Simulation summary

| Formula | Space group | System | Method | Remark | Result |
|---|---|---|---|---|---|
| amorphous phase of InGaZnO4 (270 K/ps quench) | - | Ga atom (bonded to 4 O; 2.88 Å from the defect) at interstitial H (charge -1; as a hydroxyl; nearest metals In at 2.4 Å, In at 2.6 Å, Zn at 2.6 Å, Zn at 2.8 Å and Ga at 2.9 Å) | LAK on r²SCAN geometries | such values missed their lab check; a learned potential made the glass; it may ionize in a larger cell; metals trap two of the electrons, and in HSE06 such forms are almost never as stable as charge +1; includes a lasting rearrangement of the glass | C_Q(⁷¹Ga) 16.6 MHz |
| the aqueous cleavage of the Ge-H bond of GeH3-H by F⁻ with NH4⁺ | - | 3 further explicit waters, etchant at 1 mol/L, its parts already together, direct path with no adduct | r²SCAN-D4/SMD//B3LYP-D4 | this method missed its lab check | complexation free energy at 25 °C (reactant complex minus separated reactants) 29.2 kJ mol⁻¹; free energy change at 25 °C from the separate reactants to the transition state for Ge-F bond making, Ge-H bond breaking and H transfer 134.6 kJ mol⁻¹; relative free energy of the product complex (PC) at 25 °C, with the sum of the isolated reactants set to zero 41.1 kJ mol⁻¹ |
| TiAl (titanium aluminide) | #123 | V_Ti–Br complex, Br adjacent to 4 Ti and 8 Al | r2SCAN | run without spin, though r2SCAN would give the crystal moments | lowest of the three local vibrational mode energies of Br (host atoms fixed) 14 meV; second-lowest of the three local vibrational mode energies of Br (host atoms fixed) 16 meV; highest of the three localised-mode energies of bromine (frozen host) 16 meV |
| H3PO4 attack on a MoO2(OH)-OMoO2OH cluster representing MoO3 with Mo–O bond rupture in aqueous medium | - | with 4 extra explicit water molecules and 1 M etchant, route where the new group first attaches to the metal | ωB97M-V/SMD//B3LYP-D4 | this method missed its lab check; the change with temperature is unreliable; the metal has fewer neighbors than in many solids, so may react far more easily than its film; the metal may hold too few waters; ωB97M-V's barriers on metals are below measured ones; forms with a further bridge, which can be much lower, were left out | Gibbs free energy barrier at 80 °C (largest rise from the reactants or any preceding minimum) 45.7 kJ mol⁻¹; lg(k/s⁻¹) per bond from Eyring theory at 80 °C and c(etchant) = 1 mol/L 6.1; Gibbs free energy barrier at 160 °C (largest rise from the reactants or any preceding minimum) 56.7 kJ mol⁻¹; lg(k/s⁻¹) per bond from Eyring theory at 160 °C and c(etchant) = 1 mol/L 6.1 |
| interstitial H near the interface of Al2O3 on As-terminated GaAs(001) | - | 1.0 Å into the GaAs from interface 2, the lower As-terminated (001) face of GaAs against Al2O3, bonded to 1 As at charge +1, bonded to 1 As at charge -1, Fermi level at the VBM of GaAs, against H2 molecules | r2SCAN | one site in one model; not checked against measurements | E_f (q = +1) -0.67 eV; E_f (q = 0) 0.45 eV; E_f (q = -1) 0.78 eV |
| gaseous Sn(acac) | - | name: (acetylacetonato)tin | G0W0@ωB97X-D3(BJ)//ωB97X-D3(BJ) | not checked against measurements | BE of occupied level 19 (levels counted from the highest, degeneracies grouped) 19.6 eV; BE of occupied level 20 (levels counted from the highest, degeneracies grouped) 22.9 eV; BE of occupied level 21 (levels counted from the highest, degeneracies grouped) 24.2 eV; BE of occupied level 22 (levels counted from the highest, degeneracies grouped) 25.0 eV; BE of occupied level 23 (levels counted from the highest, degeneracies grouped) 31.7 eV |
| bixbyite yttrium oxide | - | yttrium vacancy complexed with a hydrogen interstitial (V(Y)–H(i)), charge -2, C1 symmetry, local vibrational mode: the 2nd highest of 3 found about its light atoms, a bend or wag of H across its bond to O | RPBE at r²SCAN's lattice | - | harmonic wavenumber 829 cm-1 |
| Mo (molybdenum) | #229 | ordered substitutional alloy with S occupying 1/16 of the Mo sites, P4mm Mo15S cell, zero net charge, [100] tensile loading, transverse and shear stresses relaxed | r2SCAN | the cell distorts with no load, and only one orientation of that was followed | E_strain at tensile strain ε = 1% 1.4 meV atom⁻¹; E_strain at tensile strain ε = 2.5% 8.8 meV atom⁻¹; E_strain at tensile strain ε = 5% 33.5 meV atom⁻¹; E_strain at tensile strain ε = 7.5% 70.4 meV atom⁻¹; E_strain at tensile strain ε = 10% 114.7 meV atom⁻¹; E_strain at tensile strain ε = 12.5% 161.9 meV atom⁻¹ |